First-principles data

compound	space group	method	width of hyperbolic range [eV]	mean interband ε2 from 800 to 2500 nm
LaMg2Au2Zn2	R-3m	r2SCAN	0.00	30
CaMg2Zn9	R-3m	r2SCAN	0.00	59
Ca4Rh2Zn3	C2/m	r2SCAN	0.00	33
Sc4RhAgAu2	R-3m	r2SCAN	0.00	20